First-principles data

Pt₉Co₂Cr (P4/mmm) by DFT (r2SCAN) -> occupation n_3d per Cr atom 4.9, centre of gravity of the occupied Cr 3d states with respect to the Fermi energy -2.05 eV, occupation n_3d per Co atom 7.5, centre of gravity of the occupied Co 3d states with respect to the Fermi energy -2.78 eV, occupation n_5d per Pt atom 8.9, centre of gravity of the occupied Pt 5d states with respect to the Fermi energy -3.64 eV